DFT results

[rev-vdW-DF2] trigonal Nb4Te7S (P3m1) (remark: doubtful: the cells may differ in a second way, such as a distortion that only some of them made, so their differences needn't come from the stated change): density of states within about 0.4 eV of the Fermi energy = 0.726 states/eV per atom, energy relative to the composition-weighted average of NbTe2 and NbS2 in their P-3m1 forms = 4.130 meV per atom
[r2SCAN+D3(BJ)-ATM+SOC] cubic Au7Bi (Fm-3m), Sb_Bi center, sublattice concentration 1/4: ΔE_sub = -0.45 eV
[TM] C16 Al2Cu, Sb_Al center, 6.25% Sb doping: density of states within about 0.4 eV of the Fermi energy = 0.304 states/eV per atom
[SOGGA] orthorhombic YNiGa2 (Cmcm): density of states within about 0.2 eV of the Fermi energy = 0.408 states/eV per atom